First-principles data

According to HSE06, a complex of oxygen on a lattice site and sulfur on a lattice site in diamond (C) (charge +1, spin 1/2, about Cs symmetry, nucleus: C with 4 C at 1.54 to 1.55 Å, 2.51 Å from the atom with the most spin, mean of 2 alike) has a ¹³C hyperfine A-tensor eigenvalue closest to zero of 13.2 MHz, a ¹³C hyperfine principal value A2 (intermediate in magnitude) of 13.7 MHz, a largest-magnitude principal component of the carbon-13 HFC tensor of 17.9 MHz and a core-polarization correction to the ¹³C Fermi-contact hyperfine coupling of -0.85 MHz.